First-principles data

We ran RPBE on a (001)-cut slab of MnP (manganese phosphide) (thickness ≈ 9 Å, Sb substituted for the outermost P) and found that its net moment is 1.1 μB per atom.